Simulation summary

compound, symmetry, theory, result
ScHf2Ni9, R-3m, r2SCAN, Sc atomic magnetic moment μ(Sc) -0.04 μB; Hf atomic magnetic moment μ(Hf) -0.03 μB
orthorhombic Fe₂Co, #65, r2SCAN, Co atomic magnetic moment μ(Co) 1.91 μB
trigonal CsNaUCl₆, #163, r2SCAN+U, U atomic magnetic moment μ(U) 1.89 μB
Ti2MnCoPt2Ga2, P-4m2, r2SCAN, Ti atomic magnetic moment μ(Ti) -0.27 μB; Mn atomic magnetic moment μ(Mn) 3.42 μB; Co atomic magnetic moment μ(Co) -1.71 μB